- VCl$_3$ (C2/m), 2D slab, layer count 2: r²SCAN+D3(BJ) (remark: doubtful: this method may have relaxed the cell to another structure than the given one) CBM depth below vacuum 6.08 eV